First-principles data

* Sr2TiGeO6 (Fm-3m, #225): GGA-PBEsol formation energy -2.85 eV/atom
* ordered In0.25Al0.75P0.5As0.5 (Pmm2, #25), +3% equibiaxial strain in (010): GGA-PBEsol hole mass (harmonic mean over directions) 0.214 m_e, energy relative to the unstrained cell 18.40 meV/atom, mean in-plane stress, positive in tension 4.219 GPa
* In3GaAl2N6 (P3m1, #156): PET-OMAD-S (machine-learned potential) elastic constant C44 53.77 GPa, Poisson's ratio (Hill average) 0.311, Vickers hardness (empirical estimate) 10.19 GPa, longitudinal speed of sound in a polycrystal 6.488 km/s, transverse speed of sound in a polycrystal 3.400 km/s, elastic Debye temperature 480.4 K
* ordered In0.5Ga0.5P0.5As0.5 (P-4m2, #115), -0.75% equibiaxial strain in (001): GFN1-xTB (tight binding) lowest optical phonon at the zone centre (negative if imaginary) 29.89 cm⁻¹